{"formula": "RbK3I4", "sg": "Cmmm", "case": "on the lattice of RbTl3I4", "xc": "HSE06", "computed lowest direct bandgap [eV]": 4.869, "modulus of rigidity (Hill average) [GPa]": 5.85, "Hill-averaged Young's modulus [GPa]": 15.00, "Hill-averaged Poisson ratio": 0.283, "polycrystalline P-wave velocity [km/s]": 2.467, "transverse elastic wave velocity in the polycrystal [km/s]": 1.358}
{"formula": "tetragonal ZrO2", "case": "+0.75% shear strain between [001] and [110]", "experiment": "ZrO2 (tetragonal, P42/nmc): smallest direct gap 5.87 eV (film, nanostructure, 5 nm layers in Al2O3 nanolaminate, Al2O3 absorption subtracted, optical transmission and reflection)", "xc": "HSEsol", "computed lowest direct bandgap [eV]": 5.754}
{"formula": "Zr3Pt2NiGe3", "sg": "#156", "case": "on the lattice of Ti3Pt2NiGe3", "xc": "LDA", "computed lowest direct bandgap [eV]": 1.336}
{"formula": "CuAlSiTe4", "sg": "#82", "case": "-3% biaxial strain in the (001) plane", "xc": "HSE06", "computed lowest direct bandgap [eV]": 2.126}